DFT results

r2SCAN+rVV10 run on NOBr (space group P21/c, monoclinic) finished: hole mass 7° off the ab-plane normal = 1.3 m_e, effective mass of holes in the b direction = 2.7 m_e, valence-band hole effective mass at an angle of 7° to a = 4.9 m_e
r²SCAN run on SrYIn2 (space group P4/mmm, tetragonal) finished: real permittivity ε′ at 633 nm = -4.3, ε″(633 nm) = 25